DFT results

GaAs (gallium(III) arsenide), Ga vacancy defect adjacent to an As vacancy defect, charge +1, spin 1/2, about Cs symmetry, nucleus: As with 4 Ga at 2.45 to 2.47 Å, 4.08 Å from the atom with the most spin, mean of 2 alike
functional: HSE
remark: sensitive to the k-mesh
quadrupole coupling eQVzz/h of ⁷⁵As: 18.6 MHz
field-gradient asymmetry η: 0.34
net spin on the atom (in its Voronoi cell): 0.046 electrons
net s spin on the atom (in its PAW sphere): 0.001 electrons
net p spin on the atom (in its PAW sphere): 0.027 electrons